{"formula": "Y2Ru3Ga", "sg": "P6_3/mmc", "xc": "DFT-r2SCAN", "net magnetic moment μ [μ_B/atom]": 0.36}
{"formula": "LiTcF5", "sg": "C2/c", "xc": "DFT-r2SCAN", "m*_DOS (electrons) [mₑ]": 6.7, "effective density of states in the conduction band at 300 K [per cm³]": 4.4e+20, "energy separation to the next conduction band of the same spin [eV]": 0.31, "hole mass [mₑ]": 16, "m_dh* [mₑ]": 20, "effective density of states in the valence band at 300 K [per cm³]": 2.3e+21}